monoclinic PdNb2S4Se2 in C2/m / vdW-DF3-opt2 / theoretical E_g: 0.00 eV
monoclinic Ge3SSeTe in Cm, (010)-oriented surface, slab thickness = 7.9 Å / HSE06 / IP: 5.09 eV
barite-type potassium fluoborate, (100)-oriented surface, slab thickness = 13.0 Å / r2SCAN / IP: 8.37 eV
tetragonal Cu2MoSe4 in I-42m, atomically thin sheet, 4L / rVV10 / IP: 5.33 eV
cubic PdNiSb in F-43m, (110)-oriented surface, slab thickness = 6.2 Å / HISS / density of states N(E) averaged over approximately E_F ± 0.2 eV: 0.471 states/eV per atom
monoclinic Ga3Al2P5 in C2, (100)-oriented surface, slab thickness = 8.6 Å / LDA (remark: doubtful: it includes the strain energy of another functional's geometry) / E_surf: 1.49 J m⁻²
hexagonal Ba4Rh2AuZn in P-6m2, (11-20)-oriented surface, slab thickness = 6.8 Å / LDA (remark: doubtful) / density of states N(E) averaged over approximately E_F ± 0.2 eV: 0.493 states/eV per atom
4H(a)-tantalum diselenide, I at the Se position (site 1 of 4), 1 in every 24 substituted / PET-MAD-S 1.6 (machine-learned potential) (remark: doubtful: it includes the strain energy of another functional's geometry) / substitutional energy: 0.28 eV
Li2PbGeSe4 in I-42m / PBEsol (remark: without LO-TO splitting) / ω_max(Γ): 370 cm⁻¹
cubic Mn2CoSn in F-43m, (110)-oriented surface, slab thickness = 6.3 Å / HSE06 (remark: doubtful) / near-E_F spin polarization: 41.48 %
triclinic Sr3Sn12P2Se13 in P1, dopants on mutually distant sites / HSE06 / theoretical largest energy gap near the Fermi level: 0.403 eV / theoretical energy gap between occupied and unoccupied states: 0.000 eV
tetragonal Fe4TiSi3 in P4/mmm, Sn at the Si position (site 1 of 3), 1 in every 12 substituted / r2SCAN / theoretical energy gap between occupied and unoccupied states: 0.152 eV
SrPtZn in P-6m2, In substituting for Zn, 1 in 8 / GAM / substitutional energy: 0.13 eV
TiMn2Sb in Fm-3m / r2SCAN (remark: doubtful) / elastic-constant Debye temperature T_D: 276.6 K
trigonal Mg2Al2S2Se3 in P-3m1 / LDA / hole eff. mass (directional harmonic avg.): 0.522 m0
trigonal Zn2Al3 in P-3m1, Ga at the Al position (next to 6 Al and 6 Zn), 1 in every 21 substituted / vdW-DF-cx / density of states N(E) averaged over approximately E_F ± 0.4 eV: 0.349 states/eV per atom